First-principles data

Q: What does DFT (r2SCAN) give for cubic Be15Cu8Ta6 (space group Fm-3m, no. 225)?
A: The percentage of the positive CTE contribution offset by negative-Grüneisen modes at 300 K (r2SCAN) is 0.00 %, the mean linear thermal expansion coefficient at 300 K within the full quasi-harmonic approximation (r2SCAN) is 9.3 ×10⁻⁶ K⁻¹ and the high-temperature αV·BT (r2SCAN estimate) is 5.86 MPa/K.

Q: What does DFT (r2SCAN) give for monoclinic Ge2IrLu2 (space group C2/m, no. 12)?
A: The percentage of the positive CTE contribution offset by negative-Grüneisen modes at 300 K (r2SCAN) is 0.00 %, the mean linear thermal expansion coefficient at 300 K within the full quasi-harmonic approximation (r2SCAN) is 10.2 ×10⁻⁶ K⁻¹ and the r2SCAN thermal pressure coefficient between 300 and 1000 K is 3.35 MPa/K.